First-principles data

HSE06 on r²SCAN geometries run on InGaZnO4 with an amorphous structure, O atom (bonded to 2 In and 2 Zn; 3.68 Å from the defect) at an O vacancy holding one H (charge +1; as H on metal; the missing O was bonded to 3 In and 1 Zn; nearest metals Zn at 1.8 Å, In at 2.2 Å, In at 2.3 Å, In at 2.5 Å and Zn at 3.0 Å) (remark: such values missed their lab check; a learned potential made the glass) finished: C_Q (e²qQ/h) of ¹⁷O = -3.11 MHz